formula  case  method  remark  energy change from the bare film (per 3 O replaced by 2 N, taking up NH3 and giving off H2O, negative if favorable) [eV]
unsupported 8-cation-layer (101) slab cleaved from ferroelectric o-ZrO2 (Pca21)  P ∥ c, both faces N-substituted with 1 × (2 N for 3 O) each per 37 Å² cell, faces named by the as-cut polarization  r2SCAN on r2SCAN+rVV10 geometries  not checked against measurements; the film left that phase as it relaxed, and what it became depends on the search; the bare film is only metastable  3.923